| compound | space group | case | functional | remark | result |
|---|---|---|---|---|---|
| B20 RuSi | - | Zn(i), using elemental reference phases for the atomic chemical potentials | rev-vdW-DF2 with HSE06 band edges | an unsure finite-size correction; a lower state may be missing; not checked against measurements | E_form (EF at midgap) 4.60 eV; thermodynamically stable charge state at EF = E_VBM + Eg/2 1 e |
| orthorhombic N2OSi2 | Cmc2_1 | Sb(Si), using elemental reference phases for the atomic chemical potentials | HSE06 | not checked against measurements | E_form (EF at midgap) 6.95 eV; thermodynamically stable charge state at EF = E_VBM + Eg/2 -1 e; formation energy E_f of the defect with charge +1 for a Fermi level at the top of the valence band 3.79 eV; formation energy E_f of the defect with charge 0 for a Fermi level at the top of the valence band 6.98 eV; formation energy E_f of the defect with charge -1 for a Fermi level at the top of the valence band 10.25 eV; formation energy E_f of the defect with charge -3 for a Fermi level at the top of the valence band 21.56 eV |
| 4H-CSi | P6_3mc | Sc(Si), Wyckoff site 2a, coordination number 4 with C ligands, mean distance 1.88 Å, each chemical potential equal to the energy per atom of the pure element | r2SCAN with HSE06 band edges | not checked against measurements | E_form (EF at midgap) 1.83 eV; thermodynamically stable charge state at EF = E_VBM + Eg/2 -1 e |
| monoclinic ordered Sc0.125Al0.875N | Cm | Ni(Al), ordered-alloy cell, site 2a, N coordination number 4, mean distance to these N atoms 1.91 Å, with elemental reference states as the atomic chemical potentials | rev-vdW-DF2 with HSE06 band edges | not checked against measurements | E_form (EF at midgap) 5.08 eV; thermodynamically stable charge state at EF = E_VBM + Eg/2 -1 e |
| monoclinic Al7BN8 | Cm | O(N), chemically ordered alloy, host site 2a with 1 B/3 Al coordination, d_avg = 1.83 Å, Δμ = 0 relative to the pure elements | r2SCAN with HSE06 band edges | a lower state may be missing; not checked against measurements | E_form (EF at midgap) -3.01 eV; thermodynamically stable charge state at EF = E_VBM + Eg/2 1 e |
| zinc-blende InP | - | Ar(i), using elemental reference phases for the atomic chemical potentials | rev-vdW-DF2 with HSE06 band edges | a lower state may be missing; not checked against measurements | E_form (EF at midgap) 3.65 eV; thermodynamically stable charge state at EF = E_VBM + Eg/2 0.00 e |
| rhombohedral AlF3 | - | Ni(i), using elemental reference phases for the atomic chemical potentials | HSE06 | a lower state may be missing; a hybrid suits this metal reservoir poorly; not checked against measurements | E_form (EF at midgap) 2.20 eV; thermodynamically stable charge state at EF = E_VBM + Eg/2 1 e; formation energy E_f of the defect with charge +2 for a Fermi level at the top of the valence band -7.98 eV; formation energy E_f of the defect with charge +1 for a Fermi level at the top of the valence band -3.07 eV; formation energy E_f of the defect with charge -1 for a Fermi level at the top of the valence band 14.84 eV; formation energy E_f of the defect with charge -2 for a Fermi level at the top of the valence band 24.52 eV |
| cubic AsB | - | In(B), using elemental reference phases for the atomic chemical potentials | HSE06 | not checked against measurements | E_form (EF at midgap) 3.04 eV; thermodynamically stable charge state at EF = E_VBM + Eg/2 0.00 e; formation energy E_f of the defect with charge 0 for a Fermi level at the top of the valence band 3.04 eV |
| m-O2Zr | - | Ta(Zr), using elemental reference phases for the atomic chemical potentials | rev-vdW-DF2 with HSE06 band edges | not checked against measurements | E_form (EF at midgap) 1.30 eV; thermodynamically stable charge state at EF = E_VBM + Eg/2 1 e |
| monoclinic As2Se3 | C2/m | P(As), Wyckoff letter i, multiplicity 4, first shell of 3 Se, mean neighbour distance 2.47 Å, atoms exchanged with the pure elements | r2SCAN+rVV10 with HSE06 band edges | not checked against measurements | E_form (EF at midgap) 0.33 eV; thermodynamically stable charge state at EF = E_VBM + Eg/2 0.00 e |
| 2H-MoSe2 | P63/mmc | Sn on Se's site, with the pure elements as reservoirs | HSE06 | not checked against measurements | E_form (EF at midgap) 2.84 eV; thermodynamically stable charge state at EF = E_VBM + Eg/2 -1 e; formation energy E_f of the defect with charge 0 for a Fermi level at the top of the valence band 2.93 eV; formation energy E_f of the defect with charge -1 for a Fermi level at the top of the valence band 3.55 eV; formation energy E_f of the defect with charge -2 for a Fermi level at the top of the valence band 4.54 eV |
| wurtzite AlN | - | Ni(Al), using elemental reference phases for the atomic chemical potentials | HSE06 | a hybrid suits this metal reservoir poorly; not checked against measurements | E_form (EF at midgap) 3.99 eV; thermodynamically stable charge state at EF = E_VBM + Eg/2 -1 e; formation energy E_f of the defect with charge +1 for a Fermi level at the top of the valence band 4.36 eV; formation energy E_f of the defect with charge 0 for a Fermi level at the top of the valence band 4.58 eV; formation energy E_f of the defect with charge -1 for a Fermi level at the top of the valence band 6.79 eV; formation energy E_f of the defect with charge -2 for a Fermi level at the top of the valence band 11.54 eV |
| rhombohedral BaO3Ti | - | Cu(Ba), using elemental reference phases for the atomic chemical potentials | rev-vdW-DF2 with HSE06 band edges | not checked against measurements | E_form (EF at midgap) 7.09 eV; thermodynamically stable charge state at EF = E_VBM + Eg/2 0.00 e |
| cuprite Cu2O | - | Pd(Cu), using elemental reference phases for the atomic chemical potentials | HSE06 | a hybrid suits this metal reservoir poorly; not checked against measurements | E_form (EF at midgap) 0.58 eV; thermodynamically stable charge state at EF = E_VBM + Eg/2 0.00 e; formation energy E_f of the defect with charge +1 for a Fermi level at the top of the valence band 0.43 eV; formation energy E_f of the defect with charge 0 for a Fermi level at the top of the valence band 0.58 eV; formation energy E_f of the defect with charge -1 for a Fermi level at the top of the valence band 1.84 eV |
| cubic CaF2 | - | Si(F), using elemental reference phases for the atomic chemical potentials | r2SCAN with HSE06 band edges | an unsure finite-size correction; not checked against measurements | E_form (EF at midgap) 8.99 eV; thermodynamically stable charge state at EF = E_VBM + Eg/2 3 e |
| rhombohedral GaInO4Zn | R3m | Si(In), using elemental reference phases for the atomic chemical potentials | HSE06 | not checked against measurements | E_form (EF at midgap) -2.74 eV; thermodynamically stable charge state at EF = E_VBM + Eg/2 1 e; formation energy E_f of the defect with charge +1 for a Fermi level at the top of the valence band -4.26 eV |
| B4C | Cm | F on C's site, on the 2a site with 4 B neighbours at a mean 1.56 Å, with the pure elements as reservoirs | rev-vdW-DF2 with HSE06 band edges | not checked against measurements | E_form (EF at midgap) 1.04 eV; thermodynamically stable charge state at EF = E_VBM + Eg/2 -1 e |
| ZB AsGa | - | Au(Ga), using elemental reference phases for the atomic chemical potentials | r2SCAN with HSE06 band edges | not checked against measurements | E_form (EF at midgap) 2.11 eV; thermodynamically stable charge state at EF = E_VBM + Eg/2 -1 e |
| monoclinic ordered Ga0.125Al0.875N | Cm | Sn(Al), ordered alloy, 4-fold N-coordinated 4b site, mean host bond length 1.89 Å, pure-element chemical potentials | r2SCAN with HSE06 band edges | not checked against measurements | E_form (EF at midgap) 4.15 eV; thermodynamically stable charge state at EF = E_VBM + Eg/2 1 e |
| cubic SrTiO3 | Pm-3m | interstitial Cu, with the pure elements as reservoirs | r2SCAN with HSE06 band edges | a lower state may be missing; not checked against measurements | E_form (EF at midgap) 2.33 eV; thermodynamically stable charge state at EF = E_VBM + Eg/2 2 e |
| CuAu-ordered Ga0.5Al0.5As | P-4m2 | Zn(Al), ordered structure, atoms exchanged with the bulk elements | HSE06 | not checked against measurements | E_form (EF at midgap) 0.72 eV; thermodynamically stable charge state at EF = E_VBM + Eg/2 -1 e; formation energy E_f of the defect with charge 0 for a Fermi level at the top of the valence band 1.42 eV; formation energy E_f of the defect with charge -1 for a Fermi level at the top of the valence band 1.65 eV |
| zinc-blende AsIn | - | Au(In), using elemental reference phases for the atomic chemical potentials | rev-vdW-DF2 with HSE06 band edges | not checked against measurements | E_form (EF at midgap) 2.03 eV; thermodynamically stable charge state at EF = E_VBM + Eg/2 0.00 e |
| anatase O2Ti | I4_1/amd | Pt(i), using elemental reference phases for the atomic chemical potentials | rev-vdW-DF2 with HSE06 band edges | a lower state may be missing; not checked against measurements | E_form (EF at midgap) 1.18 eV; thermodynamically stable charge state at EF = E_VBM + Eg/2 2 e |
| rhombohedral O6Pb2TiZr | R3m | Cl(O), 9b site, 1 Ti and 1 Zr neighbors at an average distance of 2.05 Å, chemical potentials set to those of the pure elements | HSE06 | not checked against measurements | E_form (EF at midgap) 2.04 eV; thermodynamically stable charge state at EF = E_VBM + Eg/2 1 e; formation energy E_f of the defect with charge +1 for a Fermi level at the top of the valence band 0.07 eV |
| bixbyite In2O3 | - | Zn(i), using elemental reference phases for the atomic chemical potentials | HSE06 | a lower state may be missing; not checked against measurements | E_form (EF at midgap) -0.55 eV; thermodynamically stable charge state at EF = E_VBM + Eg/2 2 e; formation energy E_f of the defect with charge +2 for a Fermi level at the top of the valence band -3.15 eV |
| cubic ordered In0.75Al0.25As | P-43m | Ru(In), ordered structure, atoms exchanged with the bulk elements | r2SCAN+rVV10 with HSE06 band edges | not checked against measurements | E_form (EF at midgap) 2.19 eV; thermodynamically stable charge state at EF = E_VBM + Eg/2 1 e |
| diamond cubic Si | Fd-3m | Au on Si's site, with the pure elements as reservoirs | r2SCAN with HSE06 band edges | not checked against measurements | E_form (EF at midgap) 1.69 eV; thermodynamically stable charge state at EF = E_VBM + Eg/2 0.00 e |
| orthorhombic HfO2 | Pca2_1 | Ce(Hf), using elemental reference phases for the atomic chemical potentials | rev-vdW-DF2 with HSE06 band edges | not checked against measurements | E_form (EF at midgap) 0.96 eV; thermodynamically stable charge state at EF = E_VBM + Eg/2 0.00 e |
| cubic MgO | Fm-3m | Sc(Mg), using elemental reference phases for the atomic chemical potentials | HSE06 | a hybrid suits this metal reservoir poorly; not checked against measurements | E_form (EF at midgap) -1.83 eV; thermodynamically stable charge state at EF = E_VBM + Eg/2 1 e; formation energy E_f of the defect with charge +1 for a Fermi level at the top of the valence band -5.10 eV; formation energy E_f of the defect with charge 0 for a Fermi level at the top of the valence band 1.16 eV |
| orthorhombic N5Ta3 | - | C(Ta), site 8f (6 N, ⟨d⟩ = 2.09 Å), chemical potentials of the pure elements | HSE06 | a hybrid suits this metal reservoir poorly; not checked against measurements | E_form (EF at midgap) 6.62 eV; thermodynamically stable charge state at EF = E_VBM + Eg/2 -1 e; formation energy E_f of the defect with charge +3 for a Fermi level at the top of the valence band 3.72 eV; formation energy E_f of the defect with charge -1 for a Fermi level at the top of the valence band 7.76 eV |
| wurtzite OZn | - | Si(Zn), using elemental reference phases for the atomic chemical potentials | HSE06 | not checked against measurements | E_form (EF at midgap) -4.48 eV; thermodynamically stable charge state at EF = E_VBM + Eg/2 2 e; formation energy E_f of the defect with charge +2 for a Fermi level at the top of the valence band -7.03 eV |
| cubic ordered ZnSe0.25S0.75 | P-43m | As(Se), ordered structure, atoms exchanged with the bulk elements | rev-vdW-DF2 with HSE06 band edges | not checked against measurements | E_form (EF at midgap) 1.77 eV; thermodynamically stable charge state at EF = E_VBM + Eg/2 -1 e |